Interstitial B in 3C-silicon carbide (F-43m) was studied in r2SCAN with HSE06 band edges (remark: a lower state may be missing; an unsure finite-size correction; such peaks were too low in GaN), where its emission peak if radiative (hole capture at charge +2) equals 0.64 eV.